{"formula": "Ca5 Mg1(110) surface", "sg": "P4/mmm", "case": "8.4 Å slab", "xc": "HSE06", "E_vac − EF [eV]": 2.8}
{"formula": "Pd2ZnIn2", "case": "(100) film, about 10 Å thick (on the ordered crystal's own axes), with Mg for the outermost In", "xc": "HISS+SOC", "E_vac − EF [eV]": 3.8}
{"formula": "Ag1 Al2 Zr2(100) surface", "sg": "P4/mbm", "case": "9.9 Å slab", "xc": "HSE06", "E_vac − EF [eV]": 3.8}
{"formula": "Al1 Pt5(10-10) surface", "sg": "P-62m", "case": "4.1 Å slab", "xc": "PBEsol", "E_vac − EF [eV]": 5.4}
{"formula": "Ga8Sn", "sg": "I4/mmm", "case": "(101) surface, 8.0 Å film", "xc": "LDA", "E_vac − EF [eV]": 4.3}
{"formula": "Cu1 Pt2 Y1(100) surface", "sg": "I4/mmm", "case": "10.2 Å slab", "xc": "r2SCAN", "E_vac − EF [eV]": 3.7}
{"formula": "Al1 Mg4 Sn1(101) surface", "sg": "P4/mmm", "case": "7.7 Å slab", "xc": "vdW-DF-C09", "remark": "doubtful", "E_vac − EF [eV]": 3.3}
{"formula": "NbCoP", "sg": "Pnma", "case": "(100) surface, 6.1 Å film", "xc": "HSE06", "E_vac − EF [eV]": 4.6}
{"formula": "Al1 In1 Pt4 Y2", "case": "film with its surfaces parallel to the (10-10) planes, roughly 8 Å in thickness, outermost Pt sites occupied by Co", "xc": "HSE06", "remark": "doubtful", "E_vac − EF [eV]": 3.4}
{"formula": "Al12 Si1(001) surface", "sg": "Im-3", "case": "3.8 Å slab", "xc": "LDA", "E_vac − EF [eV]": 4.1}
{"formula": "Hf2 Se8 Ta1 Zr1", "sg": "Pm", "case": "free-standing 2D crystal, 1 ML", "xc": "r2SCAN+D3(BJ)", "remark": "doubtful", "E_vac − EF [eV]": 5.1}
{"formula": "Cr6 Ge6 Sc1(10-11) surface", "sg": "P6/mmm", "case": "3.8 Å slab", "xc": "r2SCAN", "remark": "doubtful: the cells may be in different spin or electronic states, so their differences needn't come from the stated change", "E_vac − EF [eV]": 4.7}
{"formula": "Au2 Ba1 Ca1(110) surface", "sg": "Fm-3m", "case": "5.3 Å slab", "xc": "HSE06", "remark": "doubtful", "E_vac − EF [eV]": 2.1}
{"formula": "Nb1 Ni4(001) surface", "sg": "Imma", "case": "12.2 Å slab", "xc": "r2SCAN", "E_vac − EF [eV]": 4.8}
{"formula": "FGT (Fe3GeTe2)", "sg": "P63/mmc", "case": "free-standing 2D crystal, 1 ML", "xc": "r2SCAN+rVV10", "E_vac − EF [eV]": 4.7}
{"formula": "Ge1 Ir1 Y1(110) surface", "sg": "Pnma", "case": "5.4 Å slab", "xc": "r2SCAN+SOC", "E_vac − EF [eV]": 3.6}
{"formula": "Ga1 Ni3 Te2", "sg": "P63/mmc", "case": "free-standing 2D crystal, 4-layer", "xc": "rVV10", "E_vac − EF [eV]": 4.4}
{"formula": "Hf2 Te3(11-20) surface", "sg": "R-3", "case": "10.3 Å slab", "xc": "r2SCAN", "E_vac − EF [eV]": 4.5}
{"formula": "HfZrCu3", "sg": "Cmcm", "case": "(010) surface, 12.6 Å film", "xc": "optB88-vdW", "E_vac − EF [eV]": 3.6}
{"formula": "Cu2 Pt2 Y1(100) surface", "sg": "I4/mmm", "case": "7.5 Å slab", "xc": "vdW-DF-C09", "E_vac − EF [eV]": 3.9}
{"formula": "Co1 Pd2(100) surface", "sg": "C2/m", "case": "14.5 Å slab", "xc": "HSE06", "E_vac − EF [eV]": 4.5}
{"formula": "Ag1 Mg1 Pd1 Y1(110) surface", "sg": "F-43m", "case": "21.6 Å slab", "xc": "rVV10", "E_vac − EF [eV]": 3.6}
{"formula": "La1 Mg8", "case": "film with its surfaces parallel to the (110) planes, thickness ≈ 14 Å, indexed as {100} in the underlying cubic cell", "xc": "HSE03+SOC", "E_vac − EF [eV]": 3.4}
{"formula": "Al1 Ga1 La1 Pd1(11-20) surface", "sg": "R3m", "case": "8.5 Å slab", "xc": "BLYP", "E_vac − EF [eV]": 3.0}
{"formula": "Ca1 Pt3 Si1(100) surface", "sg": "I4mm", "case": "6.0 Å slab", "xc": "r2SCAN+SOC", "E_vac − EF [eV]": 4.2}
{"formula": "Rh2 Sn1 Y3", "case": "film with its surfaces parallel to the (101) planes, ~10 Å thick, indexed on the ordered crystal's axes, outermost Rh replaced by Co", "xc": "mBEEF", "E_vac − EF [eV]": 3.2}
{"formula": "Ni3Si", "sg": "I4/mmm", "case": "(100) surface, 5.2 Å film", "xc": "HSE03", "E_vac − EF [eV]": 4.8}
{"formula": "Co2 Cu1 Ru1(100) surface", "sg": "I-4m2", "case": "7.0 Å slab", "xc": "r2SCAN", "E_vac − EF [eV]": 4.5}
{"formula": "Ag1 Mg1 Sr1(100) surface", "sg": "P4/nmm", "case": "6.8 Å slab", "xc": "r2SCAN+SOC", "E_vac − EF [eV]": 3.0}
{"formula": "C4 Ni1 Sc3(100) surface", "sg": "Immm", "case": "6.8 Å slab", "xc": "PBEsol", "E_vac − EF [eV]": 3.8}
{"formula": "Rh2CoAl", "case": "(11-20) film, about 8 Å thick, with Pt for the outermost Al", "xc": "r2SCAN", "remark": "doubtful", "E_vac − EF [eV]": 4.7}
{"formula": "Ti2Nb3N5", "sg": "C2/m", "case": "(001) surface, 14.5 Å film", "xc": "HSE06", "E_vac − EF [eV]": 3.1}